The (110) surface of LiTiO2 (P4/mmm) (6.3 Å film) was studied in PBE, where its electronic density of states near the Fermi level (within about 0.2 eV) equals 0.273 states/eV per atom. Within PBE, a Fe_Ti center (site 1 of 2) in Ti3SrBa2O9 (No. 6) (1 in every 6 substituted) is found to have a calculated occupied-unoccupied gap of 0.526 eV. Within r2SCAN, a P_Sn center in GeSi2C2Sn (No. 119) (1 in every 5 substituted) is found to have a lattice constant a of 3.473 Å, a lattice parameter c of 14.84 Å, an average of the 4 shortest interatomic distances from the doping site of 1.860 Å and a per-atom volume change ΔV/V0 of -3.429 %. The (11-20) surface of Zr2N2S (P63/mmc) (3.6 Å film) was studied in r2SCAN, where its IP equals 5.45 eV. Within PET-OMAD-S (machine-learned potential), a (010)-oriented SnS surface (No. 62) (d_slab = 8.0 Å) is found to have an E_surf of 0.40 J/m^2. Within LDA, Zn2PdAu (No. 225) (remark: doubtful: it includes the strain energy of another functional's geometry) is found to have a formation energy per atom of -0.37 eV per atom. Ge substituting for Al in In2AlGaSSe3 (P3m1) (1 in 4) was studied in HSE06 (remark: doubtful), where its total spin magnetic moment of the cell equals 0.500 μB and its maximum atom-resolved spin moment equals 0.090 μB. A Ga_Si center (next to 4 C) in Si4C3Ge (No. 6) (1 in every 16 substituted) was studied in PBE, where its electronic density of states near the Fermi level (within about 0.4 eV) equals 0.072 states/eV per atom. A two-dimensional structure of FeLiI4 (No. 12) (1L) was studied in rev-vdW-DF2, where its net magnetization equals 0.74 μB per atom. a (10-10)-oriented Ti2Zr surface (No. 191) (d_slab = 8.1 Å) was studied in PBEsol, where its work function φ equals 3.58 eV. A Ga_Ge center (site 1 of 2) in Ge2SiN4 (No. 9) (1 in every 8 substituted) was studied in PBE, where its ΔE_sub equals 0.54 eV. A (0001) slab of Rh2S3 (thickness ≈ 8 Å) was studied in HSE06@PBE, where its IP equals 5.62 eV. Within r2SCAN+rVV10, TaScN2O (No. 65) is found to have an electron effective mass m* of 0.43 mₑ. Within PBE, Pb2STe (No. 166) is found to have a formation energy per atom of -0.46 eV per atom. SnSi7C8 (Cm) was studied in PET-OMat-S (machine-learned potential), where its B0 equals 192 GPa. a (010)-oriented Zn3MgO4 surface (No. 8) (d_slab = 8.1 Å) was studied in optB88-vdW, where its conduction band minimum below the vacuum level equals 4.42 eV. a (010)-oriented MnCd2S3 surface (No. 44) (d_slab = 12.1 Å) was studied in PBE, where its maximum atom-resolved spin moment equals 4.626 μB. Within PBEsol, the (010) surface of TaW (Cmmm) (4.6 Å film) is found to have a calculated electronic band gap of 0.00 eV. PdPtFe2 (No. 123) was studied in EAM (force field), where its B0 equals 190 GPa. Within PBE+D3(BJ), a two-dimensional structure of As2Se3 (No. 14) (2-layer) is found to have an average nearest-neighbor distance ⟨dNN⟩ of 2.426 Å, a separation of the outermost nuclei along the surface normal of 8.049 Å and an average spacing between adjacent layers of 4.886 Å. PtSeTe (No. 164) was studied in PBE, where its formation energy per atom equals -0.34 eV per atom. Within r2SCAN, a (010)-oriented PdPtSi2 surface (No. 26) (d_slab = 18.0 Å) is found to have a work function φ of 4.78 eV. Within AM05, a neutral Pb vacancy in PbSi2C3 (P63mc) (36-atom cell) (remark: doubtful: the moment doesn't fit the electron count, so bands are partly filled on this k-mesh) is found to have a calculated occupied-unoccupied gap of 0.000 eV. a (10-10)-oriented hcp Al surface (d_slab = 14.8 Å) was studied in PBEsol, where its average nearest-neighbor distance ⟨dNN⟩ equals 2.826 Å, its slab thickness d between the centres of the outermost atoms equals 13.08 Å and its shortest nearest-neighbor distance equals 2.807 Å.